First-principles data

compound & symmetry & functional & result \\
\hline
Rb5Au2Te & I4/mcm & r²SCAN & electron occupation of the 5p subshell per tellurium atom 5.3; occupied Te 5p band center relative to the Fermi level -2.72 eV \\
CaAg2Ge & P4/nmm & r²SCAN & electric field gradient Vzz at Ge 2.79 ×10²¹ V/m²; (Vxx − Vyy)/Vzz at the Ge site 0.00; magnitude of the Ge quadrupole coupling constant 13.2 MHz; highest ν_NQR(Ge) 2.20 MHz \\
Rb3MnH6 & Fm-3m & r²SCAN & ⟨q_Bader⟩(Rb) 0.79 e; ⟨q_Bader⟩(Mn) 1.02 e; ⟨q_Bader⟩(H) -0.56 e \\
francium chloride & Pm-3m & r2SCAN+rVV10 & theoretical bandgap 5.4 eV \\
La2RhCuAu & P21/m & r²SCAN & DOS at the Fermi level 0.68 per eV per atom \\
LiCaGdSe3 & C2/m & r²SCAN & ⟨q_Bader⟩(Li) 0.89 e; ⟨q_Bader⟩(Ca) 1.53 e; ⟨q_Bader⟩(Gd) 1.85 e; ⟨q_Bader⟩(Se) -1.43 e \\
Ac2MgRuO6 & Fm-3m & r²SCAN & volume 13 Å³/atom \\
Ba2Pd5Ag5 & Pmmm & r²SCAN & shear modulus 38.1 GPa; elastic modulus 99.8 GPa; transverse contraction ratio 0.31; ρ 8.98 g/cm3; bulk modulus B 87.2 GPa; elastic anisotropy index Aᵁ 0.17 \\
CaIrZn11 & C2/m & r²SCAN & resistivity–mean free path product along the worst axis 19.3 ×10⁻¹⁶ Ω m² \\
Lu6Co30P19 & P-6 & r²SCAN & minimum cobalt–phosphorus bond distance d_min 2.10 Å; minimum lutetium–phosphorus bond distance d_min 2.75 Å \\
BaAgP & I41md & HSE & theoretical lowest direct bandgap 0.84 eV; theoretical band gap with SOC 0.84 eV \\
Th4SiPTe2 & P2/m & r2SCAN+rVV10 & electric field gradient Vzz at Si 0.81 ×10²¹ V/m²; (Vxx − Vyy)/Vzz at the Si site 0.13; electric field gradient Vzz at P 0.89 ×10²¹ V/m²; (Vxx − Vyy)/Vzz at the P site 0.41 \\